Computed values

We ran PBEsol on r2SCAN geometries on zinc in place of an titanium atom in amorphous TiB<sub>2</sub> (site-averaged) (remark: not checked against measurements; a learned potential made the glass; sites were chosen for an easy hop of the host's atom) and found that its ΔE‡ for the hop into a neighboring Ti vacancy is 0.69 eV. When Sn on the Hf site complexed with Sn on the Hf site (Sn<sub>Hf</sub>–Sn<sub>Hf</sub>) in monoclinic hafnium(IV) oxide (charge +1, spin 1/2, about C1 symmetry, nucleus: Sn with 7 O at 2.03 to 2.36 Å, part of the defect, 2.17 Å from the atom with the most spin) is calculated with HSE06 hybrid DFT (remark: the isotropic part lacks core polarization), the A(¹¹⁹Sn) principal value (smallest in magnitude) is 116 MHz, the intermediate-magnitude principal component of the tin-119 hyperfine interaction is 120 MHz and the tin-119 hyperfine tensor eigenvalue with the largest absolute value is 134 MHz. We ran r2SCAN with HSE06 band edges on Rh on the Mg site (Rh<sub>Mg</sub>) in ordered Mg<sub>0.25</sub>Zn<sub>0.75</sub>Se [P-43m, #215] (atomically ordered alloy) and found that its lowest stable defect charge state is -1 e. We ran r2SCAN meta-GGA on an O atom (bonded to 2 Ga and 1 Zn; to 3 Ga without the defect; 3.35 Å from the defect) at an O vacancy holding one H (charge +1; as H on metal; the missing O was bonded to 1 Ga and 2 Zn; nearest metals Zn at 1.6 Å, Zn at 1.9 Å, Ga at 2.8 Å, Ga at 3.2 Å and Ga at 3.4 Å) in a-GaZnO (Ga:Zn = 1:1) (remark: such values missed their lab check; a learned potential made the glass; includes a lasting rearrangement of the glass) and found that its C_Q(¹⁷O) is 4.63 MHz and its quadrupole asymmetry parameter η is 0.64. When the reaction HfF4* + Si* → HfF3* + SiF* on Si-terminated HfSi(210) (axes b < c < a) is calculated with harmonic transition-state theory on RPBE//rev-vdW-DF2 (remark: the saddle is only one stage's, and another may be higher; the barrier may be too low, as DFT didn't follow the whole path; DFT didn't follow the whole path), the log₁₀(k<sub>1</sub>/s⁻¹), forward step, per site with θ = 1 for each adsorbed reactant, T = 200 °C is 2.3, the log₁₀(k<sub>1</sub>/s⁻¹), forward step, per site with θ = 1 for each adsorbed reactant, T = 300 °C is 4.2, the log₁₀(k<sub>1</sub>/s⁻¹), forward step, per site with θ = 1 for each adsorbed reactant, T = 400 °C is 5.5 and the log10 of the site-normalized backward rate constant in s⁻¹ at unit coverages, 300 °C is 11.7. When the band of the Ga-O stretch of OH bonded to Ga (the lower in wavenumber of 2 such; one mode per cell) at the reacting site before the step O-H* + TiCl4 → O-TiCl3* + HCl on amorphous InGaZnO<sub>4</sub> with 6.9 OH/nm² (A<sub>cell</sub> = 1.2 nm²) is calculated with r2SCAN+rVV10 (remark: one small patch, and a learned potential made the glass), the ⟨d⟩ of the stretching bonds is 1.824 Å and the bond-parallel Cartesian force constant k<sub>∥</sub> between the two bonded atoms is 16.5 eV/Å². When TiBr<sub>4</sub> adsorbed on aluminum-terminated Al<sub>3</sub>Ti(110) after deposition of 17.1 at./nm² of aluminum (lateral cell area: 1.4 nm²) is calculated with rev-vdW-DF2, the shortest Br–Al bond length between adsorbate and surface is 2.96 Å and the maximum Ti-Br bond length within the adsorbate is 2.40 Å. We ran PBE0-D3(BJ)/SMD//B3LYP-D4 with 12 explicit outer waters on [Zn(CH<sub>2</sub>N<sub>5</sub>)(H<sub>2</sub>O)<sub>5</sub>]⁺ = [Zn(CH<sub>2</sub>N<sub>5</sub>)(OH)(H<sub>2</sub>O)<sub>3</sub>] + H<sub>2</sub>O + H⁺ (aqueous) (ligand, in any protonation state: 5-aminotetrazolate) (remark: the same calculation in ωB97M-V/SMD missed its lab check; the method's mean absolute error on like measurements is 2.2 log units) and found that its −log K<sub>a</sub> at 25 °C is 3.8.